DFT results

formula & space group & method & result \\
\hline
cubic K$_{3}$Mn$_{4}$F$_{12}$ & Im-3m & r2SCAN+U & site moments (Mn) 4.08 μB; site moments (F) 0.04 μB \\
monoclinic RbBiCrCl$_{6}$ & C2 & r2SCAN+U+rVV10 & site moments (Cr) 3.45 μB \\
Cl$_{6}$IrRb$_{2}$ & Fm$\bar{3}$m & r2SCAN+rVV10 & site moments (Ir) 0.52 μB; site moments (Cl) 0.05 μB \\
tetragonal MnNi$_{2}$Cu & I4/mmm & r2SCAN & site moments (Mn) 3.56 μB; site moments (Ni) 0.50 μB; site moments (Cu) 0.04 μB \\
monoclinic CsNiAsF$_{6}$ & C2 & r2SCAN+U & site moments (Ni) 1.73 μB \\
triclinic KGd(SO$_{4}$)$_{2}$ & P-1 & r2SCAN & site moments (Gd) 6.88 μB \\
Mn2PdS4 & Fd-3m & r2SCAN & site moments (Mn) 3.41 μB; site moments (Pd) -0.45 μB; site moments (S) -0.15 μB \\
monoclinic C$_{12}$H$_{16}$Br$_{2}$CuN$_{4}$O$_{4}$ & P2$_{1}$/c & r2SCAN+rVV10 & site moments (Cu) 0.69 μB \\
hexagonal La$_{3}$Mg$_{2}$Rh$_{3}$ & P6$_{3}$/mcm & r2SCAN & site moments (La) 0.04 μB \\
monoclinic Hf$_{2}$VSe$_{6}$ & C2/m & r2SCAN+rVV10 & site moments (V) 1.39 μB \\
cubic Rb$_{2}$KWF$_{6}$ & Fm-3m & r2SCAN+U & site moments (W) 1.49 μB; site moments (F) 0.04 μB \\
KCo2PdBr8 & P-1 & r2SCAN+U+rVV10 & site moments (Co) 2.54 μB; site moments (Pd) -0.47 μB \\
rhombohedral LiPb$_{2}$MnO$_{6}$ & R3 & r2SCAN & site moments (Mn) 2.34 μB \\
triclinic K$_{2}$NbSi$_{6}$O$_{15}$ & P-1 & r2SCAN & site moments (Nb) 0.48 μB \\
monoclinic TlIn$_{2}$CrCl$_{6}$ & P2$_{1}$/c & r2SCAN+U+rVV10 & site moments (Cr) 2.74 μB \\
CoNi6Sn & P-6m2 & r2SCAN & site moments (Co) 2.17 μB \\
hexagonal Ti$_{2}$Fe$_{3}$Ga & P6$_{3}$/mmc & r2SCAN & site moments (Ti) -1.02 μB; site moments (Fe) 2.23 μB; site moments (Ga) -0.05 μB \\
UOSeI & R3m & r2SCAN+rVV10 & site moments (U) 1.00 μB; site moments (O) -0.06 μB; site moments (Se) -0.13 μB \\
orthorhombic MnRh$_{2}$IrO$_{8}$ & Cmmm & r2SCAN+U & site moments (Mn) 2.63 μB; site moments (Rh) -0.18 μB; site moments (Ir) -0.30 μB \\
monoclinic FePd$_{6}$Au$_{2}$ & C2/m & r2SCAN & site moments (Fe) 3.60 μB; site moments (Au) 0.06 μB \\
monoclinic Rb$_{3}$AcNp$_{2}$Te$_{6}$ & C2/m & r2SCAN+rVV10 & site moments (Np) 3.87 μB \\
tetragonal V$_{5}$MnRu$_{4}$ & P4/mmm & r2SCAN & site moments (Mn) -2.54 μB \\
tetragonal EuGa$_{2}$Al$_{2}$ & I4/mmm & r2SCAN & site moments (Eu) 6.84 μB \\
eta-Mo$_{6}$Fe$_{6}$C & - & r2SCAN & site moments (Mo) -0.08 μB \\
hexagonal Pa$_{2}$ScB$_{6}$C$_{3}$ & P6/mmm & r2SCAN & site moments (Pa) 0.09 μB \\
orthorhombic NiCmO$_{3}$ & Pnma & r2SCAN+U & site moments (Ni) 1.27 μB; site moments (Cm) 6.31 μB \\
tetragonal Sc$_{4}$CoPt$_{3}$ & I4/mmm & r2SCAN & site moments (Sc) -0.06 μB; site moments (Co) 1.66 μB \\
ZrNi5 & Cmmm & r2SCAN & site moments (Zr) -0.07 μB \\
HfTa2Co9 & R-3m & r2SCAN & site moments (Hf) -0.31 μB \\
orthorhombic Ni$_{3}$Pt$_{7}$Cu$_{2}$ & Fmmm & r2SCAN & site moments (Cu) 0.04 μB \\
orthorhombic MoFeAs$_{2}$ & Pmc2$_{1}$ & r2SCAN & site moments (Mo) 0.08 μB; site moments (Fe) 2.45 μB \\
CsPuVSe4 & P21/m & r2SCAN+rVV10 & site moments (Pu) 4.91 μB; site moments (V) 0.94 μB \\